[r²SCAN+rVV10] free-standing (110) slab of polar orthorhombic (Pca21) ZrO2 with 8 cation layers, polar axis c, with 3 × (O replaced by NH) on each face per 37 Å² cell (remark: not checked against measurements): γ_surf (mean of both faces, relative to the crystal and free NH3 and H2O at 0 K) = 3.29 J/m2, formation energy relative to bulk monoclinic P21/c and gas-phase NH3 and H2O at 0 K = 989.1 meV per cation, energy of the parent bulk crystal relative to the bulk monoclinic (P21/c) phase = 34.8 meV per cation, energy of reaction of the bare film with NH3 to release H2O, per O replaced by NH (exothermic if negative) = 1.087 eV
[PBEsol on r²SCAN+rVV10 geometries] free-standing (001) slab of polar orthorhombic (Pca21) HfO2 with 12 cation layers, polar axis c, with 1 × (OH⁻ added on the positive face and H⁺ added on the negative face) per 26 Å² cell (remark: not checked against measurements): γ_surf (mean of both faces, relative to the crystal and free H2O at 0 K) = 1.27 J/m2, excess energy over the bulk monoclinic (P21/c) polymorph and free H2O molecules at 0 K = 233.4 meV per cation, energy of the parent bulk crystal relative to the bulk monoclinic (P21/c) phase = 60.0 meV per cation
[PBEsol on r²SCAN+rVV10 geometries] unsupported 8-cation-layer Hf0.5Zr0.5O2 (110) slab cleaved from the monoclinic P21/c phase, Hf and Zr in alternate planes, 1×2 cell, bare (remark: not checked against measurements): γ_surf (mean of both faces) = 1.45 J/m2, energy above the bulk monoclinic (P21/c) polymorph = 431.8 meV per cation, energy of the parent bulk crystal relative to the bulk monoclinic (P21/c) phase = 0.1 meV per cation, vacuum-level difference ΔE_vac between the two sides (absolute value) = 0.04 eV